DFT results

When AlPb [P4/mmm, tetragonal] is calculated with DFT-PBEsol (remark: doubtful: the cell and its end members may not have kept one structure), the mixing energy relative to Pb and Al in the Fm-3m structure is 265.9 meV/atom.